Calculated properties

[LDA] BC2Sc2(1 1 0) surface in I4/mmm, 4.7 Å thick film: work function = 3.40 eV